Calculated properties

At the r2SCAN+rVV10 level, trigonal Pt₂Se₄Te₂Ti (P3̄m1, #164) (ε = +2% along [112̄0], all other strain components zero) shows a density of states within about 0.2 eV of the Fermi energy of 0.297 states/eV per atom, a spin polarization near the Fermi level of 66.97 % and a largest on-site spin moment of 0.303 Bohr magnetons. According to r2SCANh+SOC, monoclinic indium tin iodide (In₂SnI₄) (C2/m, #12) (at 0.5 GPa) has a V/N of 39 Å³/atom.